Computed values

Q: What does r²SCAN give for rhombohedral LuBiO2 (R-3m, No. 166) ([0001] axis strained uniaxially by -0.75%)?
A: The average lateral strain is 0.180 %.